## NTa [P-62m, hexagonal], Pd impurity, Δμi ≤ 0 and vacancy E_f ≥ 0 as the only bounds on the rich limits, no limits from other compounds
r2SCAN results
remark: this method missed its lab check; may not be converged with the cell's size; this route is in doubt
equilibrium activation energy of diffusion by Ta vacancies, from its most stable site (Ta-rich): 6.42 eV
equilibrium activation energy of diffusion by Ta vacancies, from its most stable site (N-rich): 3.72 eV